Simulation summary

Crystal & Method & Remark & Result \\
\hline
Si (001) contacted by PdSb$_2$ & r2SCAN with HSE06 band edges & this method failed its lab check & electron Schottky barrier 0.60 eV; hole Schottky barrier 0.52 eV \\
R-3m Bi(01-12) on P312 SrGeTeO6(11-22) & r2SCAN+rVV10 with HSE06 band edges & this method failed a lab check: a barrier's change between two metals on one substrate & electron Schottky barrier 1.69 eV; hole Schottky barrier 3.56 eV \\
ZrNi2Si2 on AlGaN2(10-10) & r2SCAN with HSE06 band edges & this method failed its lab check & electron Schottky barrier 1.33 eV; hole Schottky barrier 2.85 eV \\
I41/amd YSi2(001) on F-43m GaN(100) & r2SCAN+rVV10 with HSE06 band edges & this method failed a lab check: a barrier's change between two metals on one substrate & electron Schottky barrier 0.34 eV; hole Schottky barrier 2.66 eV \\
c-BN (110) contacted by ZrNi & r2SCAN with HSE06 band edges & this method failed its lab check & electron Schottky barrier 3.08 eV; hole Schottky barrier 2.70 eV \\
amorphous Y0.8Zr0.2O1.6 on GaSb & r2SCAN with hybrid band edges & a learned potential made the glass; this method failed its lab check & ΔE$_c$ (insulator relative to the semiconductor) 1.98 eV; ΔE$_v$ (semiconductor relative to the insulator) 3.11 eV \\
AlN (10-10) contacted by PdCu$_3$ & r2SCAN with HSE06 band edges & this method failed its lab check & electron Schottky barrier 3.26 eV; hole Schottky barrier 2.34 eV \\
AlN (0001) contacted by Pd$_2$Si & r2SCAN with HSE06 band edges & this method failed its lab check & electron Schottky barrier 2.70 eV; hole Schottky barrier 2.91 eV \\
LaTe (100) (Fm-3m) on a SiO$_2$ (110) (I-42d) substrate & r2SCAN+rVV10 with HSE06 band edges & this method failed a lab check: a barrier's change between two metals on one substrate & electron Schottky barrier 2.37 eV; hole Schottky barrier 5.46 eV \\
AlN (000-1) contacted by VNi$_2$Ga & r2SCAN with HSE06 band edges & this method failed its lab check & electron Schottky barrier 2.53 eV; hole Schottky barrier 3.08 eV \\
Zn(0001) on AlN(11−20) (wurtzite structure) & r2SCAN+rVV10 with HSE06 band edges & - & electron Schottky barrier 2.66 eV \\
Si (111) contacted by Ni$_5$Ga$_3$ & r2SCAN with HSE06 band edges & this method failed its lab check & electron Schottky barrier 0.53 eV; hole Schottky barrier 0.58 eV \\
P63/mmc Tm(10-10) on P63/mmc WSe2(0001) & r2SCAN+rVV10 with HSE06 band edges & this method failed a lab check: a barrier's change between two metals on one substrate; 4f levels left out & electron Schottky barrier 0.63 eV; hole Schottky barrier 0.79 eV \\
amorphous Ti0.9B0.1O1.19N0.51 on GaN & r2SCAN with hybrid band edges & a learned potential made the glass; this method failed a lab check: barrier for electrons & ΔE$_c$ (insulator relative to the semiconductor) 0.261 eV \\
In(101) on HfO2(001) (baddeleyite structure) & r2SCAN+rVV10 with HSE06 band edges & - & electron Schottky barrier 1.38 eV \\
Fm-3m PtIn2(111) on R-3 MgTiO3(0001) & r2SCAN+rVV10 with HSE06 band edges & this method failed a lab check: a barrier's change between two metals on one substrate & electron Schottky barrier 1.04 eV; hole Schottky barrier 4.23 eV \\
AlSb (110) contacted by NbIr$_3$ & r2SCAN with HSE06 band edges & this method failed its lab check & electron Schottky barrier 1.06 eV; hole Schottky barrier 0.51 eV \\
Ru (10-10) (P6$_3$/mmc) on a SnF$_4$ (001) (I4/mmm) substrate & r2SCAN+rVV10 with HSE06 band edges & this method failed a lab check: a barrier's change between two metals on one substrate & electron Schottky barrier 0.01 eV; hole Schottky barrier 5.53 eV \\
diamond (110) contacted by TaPd$_2$ & r2SCAN with HSE06 band edges & this method failed its lab check & electron Schottky barrier 4.22 eV; hole Schottky barrier 1.08 eV \\
Ag (100) (Fm-3m) on a KHgF$_3$ (100) (Pm-3m) substrate & r2SCAN+rVV10 with HSE06 band edges & this method failed a lab check: a barrier's change between two metals on one substrate & electron Schottky barrier 0.90 eV; hole Schottky barrier 1.27 eV \\
Pm-3n Mo3Ga(110) on F-43m BAs(110) & r2SCAN+rVV10 with HSE06 band edges & this method failed a lab check: a barrier's change between two metals on one substrate & electron Schottky barrier 1.19 eV; hole Schottky barrier 0.56 eV \\
V$_2$AlC (0001) (P6$_3$/mmc) on a CaNb$_2$O$_4$ (010) (Pbcm) substrate & r2SCAN+rVV10 with HSE06 band edges & this method failed a lab check: a barrier's change between two metals on one substrate & electron Schottky barrier 2.07 eV; hole Schottky barrier 0.02 eV \\
Ti$_{0.8}$Tb$_{0.2}$O$_{1.38}$N$_{0.35}$–4H-SiC interface & r2SCAN with hybrid band edges & a learned potential made the glass; this method failed a lab check: barrier for electrons; 4f levels left out & ΔE$_c$ (insulator relative to the semiconductor) -0.662 eV \\
TaN (10-10) (P-6m2) on a Cu$_3$TaTe$_4$ (100) (P-43m) substrate & r2SCAN+rVV10 with HSE06 band edges & this method failed a lab check: a barrier's change between two metals on one substrate & electron Schottky barrier 1.39 eV; hole Schottky barrier 0.24 eV \\